Calculated properties

| Crystal | Case | Functional | Remark | BDE_298 [kJ/mol] |
|---|---|---|---|---|
| gas-phase reaction Sr(iPr-amd)2 → Sr(iPr-amd) + iPr-amd | iPr-amd: N,N'-diisopropylacetamidinato | r2SCAN-D4//PBE0-D3(BJ) | not checked against measurements | 378.0 |